First-principles data

r2SCAN-D4/SMD//B3LYP-D4 with 12 explicit outer waters run on the aqueous equilibrium [Pb(H2O)6]²⁺ + NO3⁻ ⇌ [Pb(NO3)(H2O)4]⁺ + 2 H2O, ligand, in any protonation state: nitrate (remark: the same calculation in ωB97M-V/SMD missed its lab check; the method's mean absolute error on like measurements is 1.9 log units) finished: decadic logarithm of the complexation constant at 25 °C = 0.7